Simulation summary

Formula  Symmetry  Case  Method  Remark  Result
HfV₂Co  #160  spin-unpolarized  r2SCAN meta-GGA  -  density 9.85 g/cm³; cohesive energy 5.21 eV/atom; states at Fermi level 1.292 per eV per atom
La2PtGe2  I41md  -  DFT (PBEsol)  -  magnetic moment 0.0 μB per atom
Sc₂GaTiO₆  #1  -  r²SCAN+U  -  formation energy -3.3 eV per atom
ScPtGa  #62  (210) surface  r2SCAN meta-GGA  -  work function 4.0 eV
Ba₃Zn₂Sc₂P₂O₅  #139  -  r2SCAN meta-GGA  -  volume 17 Å³ per atom
Rh3SbTe5  Pnma  -  r²SCAN+rVV10  -  volume 24 Å³ per atom
AgGa₂ZrO₆  #7  -  r2SCAN meta-GGA  -  formation energy -2.1 eV per atom
RuV2O5  P-1  -  r²SCAN+U  -  volume 10 Å³ per atom
MnIr₄Ga  #187  -  r2SCAN meta-GGA  -  bulk modulus 269 GPa
Na2CdTe2  Ibam  (010) surface  r²SCAN+rVV10  -  ionization energy 5.0 eV
CaYMnZrO₆  #9  (110) surface  r2SCAN meta-GGA  may be polar  surface energy 1.4 J/m²
ScCo₂Pt  #6  -  r2SCAN meta-GGA  the magnetic order is undecided  magnetic moment 0.9 μB per atom
V₂SiO₄  #74  (130) surface  r²SCAN+U  may be polar  surface energy 1.7 J/m²
CaLaCo₂N₂  #115  -  r2SCAN meta-GGA  -  formation energy -0.8 eV per atom
NbWB2  I41md  (114) surface  r2SCAN meta-GGA  -  surface energy 3.2 J/m²
TiNb₂O₇  #15  spin-unpolarized  r²SCAN+rVV10  -  volume 11 Å³ per atom
CuMnTeS  #156  transition: Néel  r²SCAN fit to orders  -  Curie-Weiss temperature by the fit to orders -428 K
Cu₂Ta₄O₁₁  #15  -  r2SCAN meta-GGA  -  bulk modulus 195 GPa
PdCu₂Sb₂  #14  -  r²SCAN+rVV10  -  volume 18 Å³ per atom
CaTaCu₂As₃  #17  -  r2SCAN meta-GGA  -  density 6.68 g/cm³; cohesive energy 4.28 eV/atom; states at Fermi level 0.141 per eV per atom
Bi₂ZnTiO₆  #1  -  r²SCAN+D4  -  density 6.97 g/cm³
NaAgXeO₂  #14  -  r2SCAN meta-GGA  -  computed least direct gap 1.30 eV
YCo  Pnma  double counting: fixed, bands: pbesol, kelvin: 600  PBEsol+DMFT at 600 K with a fixed double counting, paramagnetic  -  paramagnet's gap by DMFT 0.0 eV; mass enhancement by DMFT 1.40; electronic heat capacity coefficient γ by DMFT, per formula unit 5.4 mJ/(mol K²); paramagnet's largest lasting local moment along one axis by DMFT 0.30 μB; largest instantaneous local moment along one axis by DMFT 1.46 μB
NaBaFe3O6  Ia-3  -  r²SCAN+U  -  magnetisation with spins free to turn 0.00 T; lead of the lowest order, collinear or not, over parallel spins 235 meV per magnetic atom